Computed values

Calculations on Ag₅Ge₂Li [Pm] with PBEsol yield an average of the 12 shortest interatomic distances from the Ge site of 2.837 Å.